DFT results

r2SCAN+rVV10 run on hydroxylated m-ZrO₂(1̄11) at a bridging OH coverage of 4.5 nm⁻², surface Zr atom (bonded to 6 O; 1.8 Å below the adsorbate-free surface's top heavy atom) beside reacted HfCp(NMe2)3 (turned into C11H24HfN3 (with H from the slab, on O)), adsorbate coverage of 0.75 per nm² (remark: other products may be lower) finished: minimum bond distance r_min(Zr–O) = 2.09 Å, longest Zr–O bond length = 2.14 Å